crystal & symmetry & case & functional & remark & specific surface energy [J/m2] \\
\hline
Sr$_{2}$GaNbO$_{6}$ & I4/m & (100) surface, 8.3 Å thick film & N12 & doubtful: it includes the strain energy of another functional's geometry & 1.13 \\
Ba4Sr2Ca3 & C2/m & (010) surface, 4.7 Å film & DFT-PBEsol & - & 0.41 \\
HfZr$_{2}$CN$_{2}$ & I4/mmm & (001) surface, 13.8 Å thick film & DFT-r2SCAN & - & 1.29 \\
SrAg2Zn & R3m & (11-20) surface, 4.5 Å film & r²SCAN+rVV10 & - & 0.88 \\